First-principles data

With r2SCAN+rVV10, we obtain for WSeBr (R3m) a magnetization M of 0.00 μ_B/atom. With r²SCAN, we obtain for BaLa4Cu5O15 (P4/m) a crystallographic density D_x of 7.23 g/cm3, an E_hull (compound itself excluded from the hull) of 20 meV per atom, a cohesive energy per atom of 5.32 eV atom⁻¹ and a density of states at the Fermi energy of 0.21 per eV per atom. With r²SCAN, we obtain for Y3S7 (Im-3m) a V/N of 21.0 Å3/atom. With RPBE, we obtain for a (10-14)-oriented surface of LaZrN2 (R-3m) a C adsorption energy (RPBE) of 2.73 eV. Calculations on SnO, doped with 10^15.8 cm⁻³ Li, grown at 400 °C with anion share 1 and 10^−2.5 bar of hydrogen, annealed at 275 °C with VASP (PBEsol) (remark: hydrogen from H2 or its compound with the anion, whichever gives it the lower chemical potential) yield a log10 p (cm^-3) of 19.35, an acceptor transition level relative to the VBM of 0.0606 eV, a log10 of the solid solubility limit in atoms/cm³ of 18.94 and a supersaturation of the dopant of -0.441 eV. Calculations on beta-TaON (P21/c) with r2SCAN, from the elastic constants yield a polycrystalline longitudinal sound velocity of 6.63 km/s, a S-wave velocity V_S of the polycrystalline aggregate of 3.60 km/s and a Θ_D (elastic) of 540 K. Calculations on Pb2Al2O5 (C2) with HSE yield a magnetization M of 0.00 μ_B/atom. Calculations on Li3(SO4)Br (P4/nmm) with the learned potential PET-MAD yield an E(lowest other structure found) − E(crystal) from an ML potential at its own optimized geometries of -49 meV per atom. With r2SCAN+rVV10, we obtain for a (1 1 2)-oriented surface of LaPtP (I4_1md) a surface formation energy of 1.21 J m-2. Calculations on 4H-SiC grown at T = 1200 °C with anion share 0.9 and doped with Al to 10^20.3 cm^-3 with our DFT code (r2SCAN) yield a log10 p (cm^-3) of 20.11, a log₁₀ of the concentration of compensating charges in cm⁻³ of 16.25 and a supersaturation of the dopant of 0.601 eV. Calculations on La2TbAl6 (P6/mmm) with r²SCAN yield a V/N of 23.3 Å3/atom. Calculations on a (0 1 1)-oriented surface of ThP2 (P2_1/m) with r2SCAN+rVV10 yield a surface formation energy of 1.15 J m-2. With r2SCAN+rVV10, we obtain for CsInZr2O6 (Immm) a V/N of 17.4 Å3/atom. With GGA-PBE, we obtain for a (1 3 0)-oriented surface of MoAlB (Cmcm) a surface formation energy of 0.62 J m-2. With Quantum ESPRESSO (PBE, equivalent core), we obtain for the Si–NH–Si dimer with HO on the left and OCH3 on the right at −1% applied strain a N 1s chemical shift of -0.50 eV and a right-atom Si 2p core level shift of 1.65 eV. Calculations on MgGa2Se4 (I-42m) with HSE06+D3 yield a V/N of 24.0 Å3/atom. Calculations on the (111) surface of CaRhSi (P213) with r²SCAN yield a surface formation energy of 1.19 J m-2. With HSE (33% exact exchange) with PBEsol spin-orbit shift, we obtain for CuI:Na ([Na] = 10^17 cm⁻³, growth temperature 250 °C, anion share 0.74) an acceptor transition level relative to the VBM of 0.150 eV. Calculations on LaPrMg4 (F-43m) with r²SCAN yield a V/N of 27.8 Å3/atom. With our DFT code (PBEsol), we obtain for Si: the Si(001) surface with 1 Cl and 2 H added, structure 2792e0 an energy relative to the starting structure of -5.93 eV. Calculations on TiN: the TiN(001) surface with 3 Al added and 1 N removed, structure 64d287 with our DFT code (PBEsol) yield an energy relative to the starting structure of 0.40 eV. With r²SCAN, we obtain for LiEuPt2P2 (P-3m1) a formation energy per atom of -1.01 eV atom⁻¹. Calculations on β-GaSe (P63/mmc) with r2SCAN+rVV10 yield a formation energy per atom of -0.68 eV atom⁻¹. When GaSe (phase not stated) is measured, the formation enthalpy is -35 kcal/mol (298 K, combustion calorimetry). With our DFT code (r2SCAN), we obtain for 4H-SiC grown at T = 1425 °C with anion share 0.3 and doped with Ga to 10^17 cm^-3 (remark: an upper limit) a log₁₀ of the concentration of compensating charges in cm⁻³ of 12.